DFT results

[r2SCAN+rVV10] freestanding Hf0.5Zr0.5O2 membrane with (101) faces and 4 cation layers, derived from the polar oIII polymorph (Pca2_1), [001] polar axis, Hf and Zr on alternating atomic planes, coverage per 37 Å² of 1 OH⁻ (positive face) and 1 H⁺ (negative face) (remark: not checked against measurements): surface stress along the cell's 5.04 Å edge (positive if tensile) = 0.21 N/m, surface stress perpendicular to the cell's 5.04 Å edge (positive if tensile) = 4.87 N/m, magnitude of the shear surface stress along the cell's 5.04 Å edge = 1.60 N/m